Simulation summary

HSE06-D3(BJ) on r2SCAN+rVV10 geometries run on one H2 molecule on free-standing monolayer 1H-MoS2 with two neighbouring S vacancies in the upper face (remark: r2SCAN+rVV10 missed its lab check on the few such cases measured; one such state, which may not be the lowest) finished: energy change on dissociative chemisorption from the free gas = -1.13 eV